Formula & Space group & Theory & Result \\
\hline
SnWMoSe5S & #8 & r2SCAN+D3(BJ) & mean S–neighbor distance (2 nearest neighbors) 2.393 Å; mean Se–neighbor distance (2 nearest neighbors) 2.593 Å \\
Sr2Y2Cu2SeSTe4 & #38 & r2SCAN & mean S–neighbor distance (2 nearest neighbors) 2.467 Å \\